DFT results

When the (100) surface of Rh₄Zn₃Sb (I4/mmm, tetragonal) (thickness t = 8.6 Å) is calculated with r2SCAN, the work function is 4.66 eV.